Calculated properties

[rev-vdW-DF2] Li2NbSe2 (space group P-4m2), P-4m2 ordering, 67% unlike pairs: density of states within about 0.4 eV of the Fermi level = 0.916 states/eV per atom
[DFT-PBE] Cd2Sn2S2TeSe (space group Pmm2), in the unit cell of Pb2Sn2S2TeSe (remark: doubtful): density of states within about 0.4 eV of the Fermi level = 0.237 states/eV per atom
[DFT-PBEsol] TiVO4 (space group Pmn21), on the lattice of TiMnO4: density of states within about 0.4 eV of the Fermi level = 0.318 states/eV per atom, spin polarisation near the Fermi level = 90.16 %, largest spin moment on one atom = 0.760 μB
[DFT (LDA)] Au2AgSi (space group P-6m2), at 0.5 GPa: density of states within about 0.4 eV of the Fermi level = 0.337 states/eV per atom
[RPBE] FePt3 (space group P4/mmm): density of states within about 0.4 eV of the Fermi level = 0.875 states/eV per atom, largest spin moment on one atom = 3.366 μB; vs expt.: FePt3 (Cu3Au type, Pm-3m): ordered moment 3.3 μB (for Fe, atomically ordered, neutron diffraction)
[PW91] Co3NiSi8 (space group R-3m), +1% (0001) biaxial strain: density of states within about 0.4 eV of the Fermi level = 0.287 states/eV per atom
[DFT-PBE] TiRuPt2Si8 (space group Cmmm), at 12 GPa: density of states within about 0.4 eV of the Fermi level = 0.333 states/eV per atom
[DFT-PBE] K2AgF4 (space group C2/m) (remark: doubtful): density of states within about 0.4 eV of the Fermi level = 0.411 states/eV per atom
[DFT-PBE] CoNi4Si10 (space group R-3m), at 3 GPa: density of states within about 0.4 eV of the Fermi level = 0.236 states/eV per atom
[DFT-PBE] Zr2CuSe4 (space group Fd-3m), +1% (110) biaxial strain: density of states within about 0.4 eV of the Fermi level = 0.382 states/eV per atom
[rev-vdW-DF2] Ge3BiGaTe6 (space group R3m), -1.2% (0001) biaxial strain (remark: doubtful: the average over energy may be far from the value at the Fermi level itself, and can even change the other way): density of states within about 0.4 eV of the Fermi level = 0.357 states/eV per atom
[DFT (LDA)] Pb3Si5C4 (space group P3m1), at 8 GPa: density of states within about 0.4 eV of the Fermi level = 0.196 states/eV per atom
[DFT (LDA)] HfTiTaN3 (space group P-3m1): density of states within about 0.4 eV of the Fermi level = 0.376 states/eV per atom
[DFT-PBEsol] In2Al4As4BiP (space group P3m1), at 3 GPa: density of states within about 0.4 eV of the Fermi level = 0.152 states/eV per atom
[PBE+rVV10L] Ti2NbVO8 (space group Immm), -1.6% (010) biaxial strain: density of states within about 0.4 eV of the Fermi level = 0.352 states/eV per atom, spin polarisation near the Fermi level = 72.32 %, largest spin moment on one atom = 1.456 μB
[DFT-PBEsol] antiperovskite Fe3GaC, spins antiparallel between neighbouring (111) planes: density of states within about 0.4 eV of the Fermi level = 1.051 states/eV per atom, largest spin moment on one atom = 1.112 μB, energy relative to the ferromagnetic start = 32.42 meV per Fe atom